Simulation summary

formula; space group; system; method; remark; result
NiCuSn₂; P3̄m1; (101̄0) slab, 13.9-Å-thick slab; HSE06 hybrid DFT; -; work function φ 4.34 eV
HfTa₅C₆; P3̄m1; -; TM; -; density of electronic states g(E) within roughly 0.4 eV on either side of the Fermi level 0.296 states/eV per atom
h-TiAl₂; -; Ru_{Al} (site 1 of 3), 1 of 24 replaced; rev-vdW-DF2; -; density of electronic states g(E) within roughly 0.4 eV on either side of the Fermi level 0.553 states/eV per atom
TiSn₃S₃Se₅; Pm; two-dimensional structure, layer count 1; r2SCAN+D3(BJ); doubtful; E_vac − E_VBM 6.36 eV
Co₂NiAgAl₄; Cmmm; -; r2SCAN meta-GGA; -; "a 6.025 Å; unit-cell parameter b 11.99 Å; c 2.785 Å"
Sc4C2F3; P-3m1; -; rVV10; -; "density of electronic states g(E) within roughly 0.2 eV on either side of the Fermi level 0.361 states/eV per atom; shear modulus (VRH average) 43.04 GPa; isotropic Young's modulus in the Voigt–Reuss–Hill (VRH) scheme 107.3 GPa; C11 228.3 GPa; C12 59.90 GPa; C13 24.77 GPa"
CoSn2; I4/mcm; Al substituting for Co, 1 in 8; HISS; -; density of electronic states g(E) within roughly 0.4 eV on either side of the Fermi level 0.352 states/eV per atom
La₁₂Y₃In; P4/mmm; -; HSE06 hybrid DFT; -; density of electronic states g(E) within roughly 0.4 eV on either side of the Fermi level 1.164 states/eV per atom
OsSi2; Cmce; Ru substituting for Os (site 2 of 2), 1 in 8; r2SCAN meta-GGA; -; substitutional energy -0.25 eV
Sr8Te3SeH8; C2/m; -; r2SCAN meta-GGA; -; ΔEf -1.22 eV/atom
chalcopyrite CuBSe₂; -; (110) slab, 9.3-Å-thick slab; WC; -; calculated smallest valence-to-conduction band gap at the same k-point 1.385 eV
Zn₂Ga₂N₂SO; Pm; -; r2SCAN meta-GGA; -; calculated Eg 0.72 eV